DFT-LDA predicts that the point defect As_Si in SiGe (R-3m) (1 in 14) has a ΔE_sub of 0.49 eV.
r2SCAN meta-GGA predicts that the point defect S_P in Al₂NP (R3m) (1 in 7) (remark: doubtful: it includes the strain energy of another functional's geometry) has a ΔE_sub of -0.82 eV.
DFT (PBEsol) gives the point defect N_C (site 3 of 3) in NbTi₃C₄ (Pmmm) (1 in 16) a ΔE_sub of -1.87 eV.
PET-OMAD-S (machine-learned potential) predicts that Cd substituting for Zn (next to 2 S and 2 Se) in Zn3S2Se (Imm2) (1 in 15) has a ΔE_sub of 0.45 eV.
r2SCAN meta-GGA gives the point defect Sc_Ta in TaW₂Si₆ (C2/m) (1 in 5) a ΔE_sub of 0.83 eV.
PBE+D3(BJ) predicts that the point defect Ge_In in LiInBr₂I₂ (P2/m) (1 in 4) has a ΔE_sub of 1.39 eV.
DFT (PBEsol) gives the point defect Ga_Zn (next to 4 S) in CdZnSSe (R3m) (1 in 8) a ΔE_sub of 1.00 eV.
PBE+D3(BJ) gives Se substituting for S (site 4 of 4) in Mo3ReS8 (Pmm2) (1 in 16) a ΔE_sub of 0.48 eV.
DFT (PBEsol) predicts that the point defect Gd_Y in C14 YOs₂ (1 in 12) has a ΔE_sub of 0.17 eV.
PET-OMat-S (machine-learned potential) predicts that P substituting for C (site 5 of 6) in TaSiC2 (P3m1) (1 in 18) has a ΔE_sub of 0.09 eV.
r2SCAN meta-GGA predicts that the point defect Ge_Ga (site 1 of 3) in Ga₃Al₂As₅ (Cm) (1 in 9) (remark: doubtful) has a ΔE_sub of 1.63 eV.
r2SCAN meta-GGA predicts that the point defect Al_Zn in MgZnO₂ (R-3m) (1 in 8) has a ΔE_sub of -1.18 eV.
DFT (PBEsol) gives the point defect B_Si (next to 2 Ge and 2 Si) in Si₂CGe (Pmm2) (1 in 16) a ΔE_sub of -0.72 eV.
r2SCAN meta-GGA predicts that the point defect Bi_Te (site 2 of 2) in Mg₄S₃Te (Pm) (1 in 4) has a ΔE_sub of 2.66 eV.
PET-OMat-S (machine-learned potential) gives Sc substituting for Zr in ZrNb2CN2 (C2/m) (1 in 5) a ΔE_sub of -0.44 eV.
DFT (PBE) predicts that the point defect Ga_Al (next to 8 Al and 4 Ta) in Ta₃Al₅ (P4/mmm) (1 in 20) (remark: doubtful: it includes the strain energy of another functional's geometry) has a ΔE_sub of 0.16 eV.
DFT (PBE) gives the point defect Mo_Ta in TaNbO₅ (Pm) (1 in 4) (remark: doubtful: it includes the strain energy of another functional's geometry) a ΔE_sub of 3.55 eV.
DFT (PBE) predicts that Cd substituting for Al in In2AlAsSb2 (P3m1) (1 in 4) has a ΔE_sub of 0.16 eV.
SevenNet-l3i5 (machine-learned potential) gives the point defect Sn_Pd (site 4 of 4) in Ba₂Pd₇Hg₃O₁₄ (C2/m) (1 in 7) a ΔE_sub of -1.53 eV.
DFT (PBE) predicts that the point defect Ti_Ga in Ga₂AlN₃ (Immm) (1 in 10) (remark: doubtful: it includes the strain energy of another functional's geometry) has a ΔE_sub of -2.12 eV.
PET-OMAD-S (machine-learned potential) gives the point defect Hf_Y in YSi₂ (P6/mmm) (1 in 12) a ΔE_sub of 1.31 eV.
r2SCAN+D3(BJ) predicts that the point defect Ga_Sn in 1T-SnSe₂ (1 in 9) (remark: doubtful: it includes the strain energy of another functional's geometry) has a ΔE_sub of 0.89 eV.
PET-MAD-S 1.6+D3(BJ) (machine-learned potential) gives the point defect Se_S (site 4 of 4) in WMo₃S₈ (Pmm2) (1 in 16) a ΔE_sub of 0.50 eV.
DFT (PBEsol) predicts that the point defect Sn_Mo (site 2 of 3) in TaMoN₂ (P3) (1 in 9) has a ΔE_sub of 3.31 eV.